Simulation summary

Task: estimate the r²SCAN result for Li2BeCl4 (Fd-3m).
Answer: volume 17.6 Å³ per atom